Formula	Space group	Case	Functional	Result
Al3AuNi4	P4/mmm	-	MS-B86bl	mean density of states in a window of roughly ±0.2 eV centred on E_F 0.551 states/eV per atom
Zn2Pu	P6/mmm	-	HISS	mean density of states in a window of roughly ±0.2 eV centred on E_F 0.290 states/eV per atom; spin polarization near the Fermi level 4.27 %; maximum local spin moment 4.974 Bohr magnetons
Ga2ZnCu	Cmcm	-	HSE06 hybrid DFT	mean density of states in a window of roughly ±0.2 eV centred on E_F 0.251 states/eV per atom
Cu3Pd4Pt	Pmmm	at the lattice parameters of PtAu4Cu3	r²SCAN+SOC	mean density of states in a window of roughly ±0.2 eV centred on E_F 0.855 states/eV per atom
Co5Pt	P-62m	-	HSE06 hybrid DFT	mean density of states in a window of roughly ±0.2 eV centred on E_F 0.433 states/eV per atom; spin polarization near the Fermi level -50.55 %; maximum local spin moment 2.097 Bohr magnetons
MgHfTe2	P63/mmc	-	r2SCAN meta-GGA	mean density of states in a window of roughly ±0.2 eV centred on E_F 0.025 states/eV per atom; Voigt–Reuss–Hill shear modulus 37.63 GPa; VRH-averaged elastic modulus E 95.96 GPa; c11 108.0 GPa; c12 40.80 GPa; c13 56.05 GPa
NiPd4Co3	Pmm2	-	DFT (PBEsol)	mean density of states in a window of roughly ±0.2 eV centred on E_F 1.176 states/eV per atom; spin polarization near the Fermi level -76.91 %; Voigt–Reuss–Hill shear modulus 68.59 GPa; VRH-averaged elastic modulus E 185.7 GPa; maximum local spin moment 1.992 Bohr magnetons; Poisson's ratio from the Hill-averaged bulk and shear moduli 0.354
Y4Au2InGa	R-3m	-	MS0	mean density of states in a window of roughly ±0.2 eV centred on E_F 0.521 states/eV per atom